Calculated properties

V6MnCo [Cmmm], +1.5% (010) biaxial strain / PBEsol / density of states within about 0.4 eV of the Fermi level 0.913 states/eV per atom / energy relative to the unstrained cell 7.587 meV/atom / mean in-plane stress, positive in tension 6.474 GPa
ordered ScTe0.75Se0.25 [Fm-3m] / MS-B86bl / density of states within about 0.4 eV of the Fermi level 0.715 states/eV per atom
Hf3NbO8 [P-4m2] / r2SCAN / density of states within about 0.4 eV of the Fermi level 0.293 states/eV per atom
Y4AsP2Sb [Cmmm] / r²SCAN-L / density of states within about 0.4 eV of the Fermi level 0.102 states/eV per atom
CrPt2Al [P4/mmm] / LDA / density of states within about 0.4 eV of the Fermi level 0.571 states/eV per atom / largest spin moment on one atom 3.163 μB
YFeTl5 [I4/mmm] / HSE06 / density of states within about 0.4 eV of the Fermi level 0.398 states/eV per atom / largest spin moment on one atom 3.220 μB
Fe6Pd5Ni [Immm] / r2SCAN / density of states within about 0.4 eV of the Fermi level 0.630 states/eV per atom / spin polarisation near the Fermi level -59.02 % / largest spin moment on one atom 3.230 μB
TaSnSi4CGe5 [R3] / r2SCAN / density of states within about 0.4 eV of the Fermi level 0.381 states/eV per atom
SrPtAl2 [P21/m] / r²SCAN+rVV10 / density of states within about 0.4 eV of the Fermi level 0.439 states/eV per atom
Au7AgCoSn3 [Imm2] / r2SCAN (remark: doubtful) / density of states within about 0.4 eV of the Fermi level 0.326 states/eV per atom / spin polarisation near the Fermi level -12.18 %
Ni2Pd4Au3In3 [P3m1] / vdW-DF-C09 / density of states within about 0.4 eV of the Fermi level 0.610 states/eV per atom
TaSn3SSe7 [P3m1] / r²SCAN+D3(BJ)+SOC / density of states within about 0.4 eV of the Fermi level 0.207 states/eV per atom